Crystal  Symmetry  System  Method  Remark  ΔE_sub [eV]
hexagonal GaZnMg  P6̄m2  substitutional Ag impurity at the Zn site, 1 in every 12 substituted  r2SCAN  doubtful: the cell's symmetry or starting geometry may have kept it from a lower structure  -0.20
In2Si2O7  Fd-3m  Ga substituting for In, 1 in 8  optPBE-vdW  doubtful: it includes the strain energy of another functional's geometry  -0.42
orthorhombic Ag₃AsS₄  Pmn2₁  substitutional Te impurity at the S site (site 1 of 3), 1 in every 16 substituted  PBEsol  -  0.53
delta-Ni₂Al₃  -  substitutional Pt impurity at the Ni site, 1 in every 12 substituted  OFR2  doubtful: it includes the strain energy of another functional's geometry  -0.78